DFT results

crystal & system & theory & remark & ε(+2/0) − E_VBM (monoclinic HfO₂) [eV] & ε(0/-1) − E_VBM (monoclinic HfO₂) [eV] & ε(-1/-2) − E_VBM (monoclinic HfO₂) [eV] \\
\hline
O vacancy near the interface of the (001) face of monoclinic HfO₂ on amorphous SiO₂ & distance to interface 1 = 2.5 Å, in m-HfO₂ & HSE06 & one site in one model; this method missed its lab check & 3.53 & 5.09 & 5.50 \\